Crystal  Case  Functional  Remark  Result
amorphous SiO2 film surface with an areal OH density of 4.1/nm²  (1-ethyl-1,4-cyclohexadiene)(ethylbenzene)ruthenium adsorbed on a full inhibitor layer of (dimethylamino)trimethylsilane (bound by SiMe3(NMe2) + H* → SiC3H9* + C2H7N; 2.8 per nm²), less one molecule per cell,, 1.45 nm² cell  transition-state theory on rev-vdW-DF2//r2SCAN+rVV10  not checked against measurements; one patch of a glass that a learned potential made; the slab has a lower form; with estimated vibrations  E_a(molecular desorption, 250 °C) in the Arrhenius rate law 0.66 eV; common logarithm of k_des in s⁻¹ for the molecularly adsorbed species leaving intact at 150 °C 11.2; common logarithm of k_des in s⁻¹ for the molecularly adsorbed species leaving intact at 250 °C 12.7
amorphous Al2O3 film surface with an areal OH density of 7.2/nm²  MoO2Cl2 adsorbed on a full inhibitor layer of HCOOH (bound by HCOOH + OH* → CHO2* + H2O; 4.5 per nm²), 1.11 nm² cell  transition-state theory on ωB97M-V//r2SCAN+rVV10  not checked against measurements; one patch of a glass that a learned potential made; the slab has a lower form; with estimated vibrations  E_a(molecular desorption, 400 °C) in the Arrhenius rate law 1.06 eV; common logarithm of k_des in s⁻¹ for the molecularly adsorbed species leaving intact at 250 °C 7.6; common logarithm of k_des in s⁻¹ for the molecularly adsorbed species leaving intact at 400 °C 9.9; common logarithm of k_des in s⁻¹ for the molecularly adsorbed species leaving intact at 550 °C 11.3